| crystal | space group | case | theory | remark | energy of formation [eV] |
|---|---|---|---|---|---|
| Li3Sb | Pm-3m, No. 221 | neutral vacancy on the Li sublattice (VLi) (site 1 of 2), 32-atom supercell, Li-rich conditions | DFT (PBEsol) | - | 1.20 |
| InGa2As3 | P3m1, No. 156 | neutral As-on-Ga antisite defect (AsGa) (site 2 of 2), 24 atoms per supercell, pure elements as reference | DFT (PBE) | doubtful | 1.65 |
| Hf2SeTe3 | P3m1 | neutral Hf vacancy (next to 6 Te), 24-atom cell, from the pure elements | DFT-LDA | doubtful: it includes the strain energy of another functional's geometry | 3.46 |
| Al2O3 | R-3, No. 148 | neutral vacancy on the Al sublattice (VAl) (site 1 of 3), 70-atom supercell, O-rich conditions | DFT (r2SCAN) | - | 5.15 |
| CdZnTe2 | P-4m2 | neutral Cd vacancy, 32-atom cell, from the pure elements | DFT (r2SCAN) | doubtful | 2.58 |
| Ga5AlAs6 | P3m1, No. 156 | neutral vacancy on the Ga sublattice (VGa) (site 2 of 5), 36 atoms per supercell, pure elements as reference | MACE-MPA-0 (machine-learned potential) | - | 2.44 |
| ferroelectric orthorhombic HfO2 | - | neutral vacancy on the Hf sublattice (VHf), 24-atom supercell, O-rich conditions | AM05 | doubtful: it includes the strain energy of another functional's geometry | 5.44 |
| calcite (CaCO3) | - | neutral vacancy on the O sublattice (VO), 40 atoms per supercell, pure elements as reference | DFT-LDA | doubtful: it includes the strain energy of another functional's geometry | 5.52 |
| Ti2InN MAX phase | - | neutral In-on-Ti antisite defect (InTi), 32 atoms per supercell, pure elements as reference | SevenNet-l3i5 (machine-learned potential) | - | 2.84 |
| In6PAs5 | P3m1, No. 156 | neutral vacancy on the In sublattice (VIn) (site 1 of 6), 36 atoms per supercell, pure elements as reference | DFT-LDA | - | 3.94 |
| AlGaN2 | R-3m, No. 166 | neutral vacancy on the N sublattice (VN), 28 atoms per supercell, pure elements as reference | DFT (PBE) | - | 3.75 |
| Hf2ZrSe6 | R-3, No. 148 | neutral interstitial Zr (Zr_i), 36 atoms per supercell, pure elements as reference | r²SCAN+D3(BJ)-ATM | doubtful: it includes the strain energy of another functional's geometry | -1.18 |